free-standing (111) slab of monoclinic (P21/c) Hf0.5Zr0.5O2 with 6 cation layers, Hf and Zr in alternate planes, bare, doped with 1 Si for Hf per 49 Å² cell, dopants in the outermost cation layer / PBEsol on r2SCAN+rVV10 geometries (remark: not checked against measurements; includes a lasting rearrangement of the host) / E_sol (α-cristobalite in, m-HfO2 out): 0.279 eV per Si / doping-induced change in the vacuum level difference (dopant-side surface minus opposite surface): 0.31 eV
free-standing (111) slab of polar orthorhombic (Pca21) HfO2 with 6 cation layers, polar axis c, with 1 × (OH⁻ added on the positive face and H⁺ added on the negative face), doped with 1 Si for Hf per 45 Å² cell, dopants in the outermost cation layer at the polarization's positive face / LDA on r2SCAN+rVV10 geometries (remark: not checked against measurements) / E_sol (α-cristobalite in, m-HfO2 out): 0.578 eV per Si
free-standing rutile (P42/mnm) GeO2(110) slab with 6 cation layers, 2×1 cell, bare, doped with 1 Si for Ge per 36 Å² cell, dopants in the second cation layer / LDA on r2SCAN+rVV10 geometries (remark: not checked against measurements) / solution energy (taking up α-cristobalite and giving off rutile GeO2): 0.220 eV per Si / doping-induced change in the vacuum level difference (dopant-side surface minus opposite surface): 0.06 eV